Computed values

r2SCAN+rVV10 predicts that the etch step (*Si)2(*SiH)Si(OH) + HF(g) → (*Si)2(*SiH)SiF + H2O(g) (HF replacing OH) on Si(100)-(2×1) with one OH and one H on each dimer, all OH on the same side of the dimer row (1.18 nm^2 surface supercell) has a Si-F separation at the saddle point (bond formed in the reaction) of 2.20 Å, an O-H separation at the saddle point (bond formed in the reaction) of 1.03 Å, an interatomic F-H distance in the activated complex (bond cleaved by the reaction) of 1.44 Å, an interatomic Si-O distance in the activated complex (bond cleaved by the reaction) of 1.82 Å and a lower bound on the barrier's imaginary frequency along the reaction coordinate at the transition state of 339 1/cm.
r2SCAN+rVV10 predicts that the etch step (*CH2)(*O)2SiF + HF(g) + H2O(g) → (*O)2SiF2 + *CH3 + H2O(g) (HF breaking the Si-C back bond, with H2O as the proton's relay; CH2 in place of one of the site's O neighbours) on α-cristobalite SiO2(101) with 4.9 single silanols per nm² (1.63 nm² cell) has a Si-F separation at the saddle point (bond formed in the reaction) of 1.66 Å, an O-H separation at the saddle point (bond formed in the reaction) of 0.97 Å, a C-H separation at the saddle point (bond formed in the reaction) of 1.30 Å, an interatomic F-H distance in the activated complex (bond cleaved by the reaction) of 2.22 Å, an interatomic O-H distance in the activated complex (bond cleaved by the reaction) of 1.37 Å and an interatomic Si-C distance in the activated complex (bond cleaved by the reaction) of 2.01 Å.
r2SCAN+rVV10 predicts that the etch step (*N)3Si(NH2) + HF(g) + H2O(g) → (*N)3SiF + H2O(g) + NH3(g) (HF replacing NH2, with H2O as the proton's relay) on a-Si$_3$N$_4$ surface model with 4.3 NH$_2$ sites and 4.3 NH sites per nm² (initial coordination shell of the reacting Si: 4 N at 1.72, 1.75, 1.77 and 1.77 Å, scissile bond 1.72 Å, supercell area 1.16 nm²) (remark: one patch of a glass that a learned potential made; one site of one small amorphous model; the saddle covers only a later part of the step; the surface is metastable, as it has a lower form) has a Si-F distance at the transition state (a bond that the reaction forms) of 1.68 Å, a O-H distance at the transition state (a bond that the reaction forms) of 0.97 Å, a N-H distance at the transition state (a bond that the reaction forms) of 1.01 Å, a fluorine–hydrogen separation in the transition state for the bond that breaks of 1.90 Å, an oxygen–hydrogen separation in the transition state for the bond that breaks of 3.50 Å and a silicon–nitrogen separation in the transition state for the bond that breaks of 2.43 Å.
r2SCAN+rVV10 predicts that the etch step (*Ge)(*Si)SiF2 + HF(g) + H2O(g) → (*Si)SiF3 + *GeH + H2O(g) (HF breaking the Si-Ge back bond, with H2O as the proton's relay; once the site has reacted with 1 HF) on H-terminated Si$_{0.5}$Ge$_{0.5}$(100)-(2×1) surface with one H per dimer atom (initial coordination shell of one Si at the site: 2 F at 1.60 and 1.60 Å, 1 Si at 2.35 Å, 1 Ge at 2.38 Å, supercell area 1.22 nm²) (remark: one random arrangement of the alloy) has a Si-F separation at the saddle point (bond formed in the reaction) of 1.63 Å, an O-H separation at the saddle point (bond formed in the reaction) of 0.98 Å, a Ge-H separation at the saddle point (bond formed in the reaction) of 1.99 Å, an interatomic F-H distance in the activated complex (bond cleaved by the reaction) of 2.80 Å, an interatomic O-H distance in the activated complex (bond cleaved by the reaction) of 1.09 Å and an interatomic Si-Ge distance in the activated complex (bond cleaved by the reaction) of 2.89 Å.